First-principles data

Crystal	Space group	Method	Remark	Magnetic moment [μ_B/atom]
Tl2TiO3	P21/m	DFT (r2SCAN)	-	0.00
La2Pd6B	R-3m	DFT (r2SCAN)	-	0.00
1T-TiSe2	-	r2SCAN+rVV10	-	0.00
RhAuAl2	Cmme	DFT (r2SCAN)	-	0.00
CsCoZr3SiS3	R-3m	DFT (r2SCAN)	-	0.00
Tb4Ga13	P4/mmm	DFT (r2SCAN)	4f moments left out	0.00
BiOI	R-3m	r2SCAN+D4	-	0.00
ZnAl32Sn15Te16	P-4	HSEsol	-	0.00